DFT results

[LDA] bilayer of MoSiGeN4 (N-Si-N-Mo-N-Ge-N from the bottom) on MoSi2N4 in AbBcBbA BaAcAaB stacking, stacking order: bottom → top, anions: uppercase, in-plane lattices: strained to match (remark: not checked against measurements): vertical distance between the nearest atomic planes of adjacent layers = 2.832 Å, dipole potential step (upper vacuum relative to lower vacuum) = -568.1 mV, interlayer C-mode frequency (rigid-layer approximation) = 25.3 cm-1, rigid-layer LBM frequency = 30.7 cm-1
[rev-vdW-DF2] a 2-atom Bi cluster on bare β-Si3N4(0001), lowest form found, unreacted with the surface (remark: the same calculation in r2SCAN+rVV10 missed its lab check; the surface is metastable, as it has a lower form): Eb/n relative to isolated adatoms (positive = attractive) = 0.57 eV, ΔE for detaching one adatom to infinite separation on the surface = 1.15 eV, average energy per atom needed to remove all atoms of the cluster from the surface to vacuum as free atoms = 3.62 eV
[optB88-vdW//rev-vdW-DF2] reaction RuCp2* → Ru(cyclo[CCHCHCHCH])(Cp)* + H* on Ru(10-15) precovered with 8.9 O per nm², A = 1.69 nm² (remark: the same calculation in rev-vdW-DF2 missed its lab check on clean surfaces' barriers; the layer rearranges into a higher form than its reference, and a lower one may exist; an adsorbate's ring lies on the surface, and has nearly left its metal; the layer has a lower arrangement that the search missed; the search may have missed a lower arrangement of the layer): activation energy (Ea) relative to the adsorbed reactant state = 0.87 eV
[DD-RSH-CAM] cristobalite-like GeSe₂ (space group I4̄2d), niobium on the germanium site (remark: this method missed its lab check): maximum stable charge state, q_max = 1 e, lowest thermodynamically stable charge state = -2 e